Within r²SCAN, defect complex of an oxygen vacancy and an added nitrogen atom near the a-HfO₂/a-SiO₂ heterointerface (model 2) (0.3 Å into the amorphous HfO2 from interface 1) (remark: one site in one model; a metastable level in HSE06; the passivant doesn't stay bonded at the defect; a nearby site is lower; a lower state of another sort isn't counted; includes a wider rearrangement of the stack; its depth differs with its charge; the same calculation in HSE06 missed its lab check) is found to have a transition level above valence band of amorphous HfO2 (+4/+3) of 1.01 eV.